Calculated properties

orthorhombic La₄P₃F (space group Cmmm, No. 65), substitutional S impurity at the P site (S_P) (site 2 of 2), 1 in 12 by PBEsol => substitution energy E_sub -1.34 eV
rhombohedral lithium terbium selenide LiTbSe₂ (space group R3̄m, No. 166) by PBEsol => a-axis lattice constant 4.030 Å, cell length c 19.09 Å, crystal density 6.006 g/cm³, ⟨d_NN⟩ 2.809 Å, closest atom–atom distance 2.799 Å
monoclinic zinc indium fluoride ZnInF₅ (space group C2/c, No. 15) by HISS => calculated widest band gap in the vicinity of the Fermi level 6.791 eV, calculated HOMO-LUMO gap 6.791 eV
Hf2NbAl (space group P4/mmm), neutral Nb-on-Al antisite, 32-atom cell, from the pure elements by rev-vdW-DF2 (remark: doubtful: it includes the strain energy of another functional's geometry) => defect formation energy 1.59 eV